DFT results

Q: What does hybrid DFT (HSE06) give for MoAs (molybdenum arsenide) (P3m1)?
A: The electronic DOS in a window of about ±0.4 eV centered on the Fermi energy is 0.363 states/eV per atom.